DFT results

- NbSbO₅ (No. 9): r²SCAN+rVV10 E_ST (electron) 0.31 eV, depth of the electron polaron state below the conduction band minimum 1.01 eV
- Ac3Os4Ge13 (I-4m2), (116) surface: r2SCAN electron work function 3.97 eV